Computed values

K3MoSe4 [I-43m] (on the lattice of K3MoS4) was studied in r²SCAN, where its average nearest-neighbor distance equals 2.661 angstrom and its d_avg (Se site to first-shell neighbours) equals 2.370 angstrom.